We ran r²SCAN+rVV10 on Ir grown pseudomorphically on Nb(110) and found that its lower principal misfit strain (positive if stretched) (against its own fcc (111)) is -0.8 %, its higher principal misfit strain (positive if stretched) (against its own fcc (111)) is 21.5 % and its ε$_{xx}$ = ε$_{yy}$ relative to bcc (110) at equal atomic volume (positive = tension) is 8.2 %.